{"formula": "Na3SbTe4", "sg": "Pm-3m, #221", "case": "with the lattice vectors of Ag3SbTe4", "xc": "rSCAN", "remark": "doubtful", "average DOS within approximately ±0.2 eV of the Fermi level [states/eV per atom]": 0.656}
{"formula": "Cu5NiSn2", "sg": "Amm2, #38", "case": "-3% (010) biaxial strain, out-of-plane dimension fixed", "xc": "PBEsol", "average DOS within approximately ±0.2 eV of the Fermi level [states/eV per atom]": 0.375, "average in-plane stress (tensile positive) [GPa]": -10.94}
{"formula": "PdAuSn8", "sg": "C222, #21", "case": "-2.25% biaxial strain parallel to (001)", "xc": "r2SCAN", "average DOS within approximately ±0.2 eV of the Fermi level [states/eV per atom]": 0.347, "average in-plane stress (tensile positive) [GPa]": -3.134}
{"formula": "LaSbTe", "sg": "P4/nmm", "case": "-1.6% biaxial strain in the (110) plane", "xc": "PBE", "remark": "doubtful", "average DOS within approximately ±0.2 eV of the Fermi level [states/eV per atom]": 0.236}